Calculated properties

crystal & symmetry & theory & calculated bandgap [eV] \\
\hline
Cu$_{2}$GeHgS$_{3}$Te & Cm, monoclinic & r2SCAN+rVV10 & 0.22 \\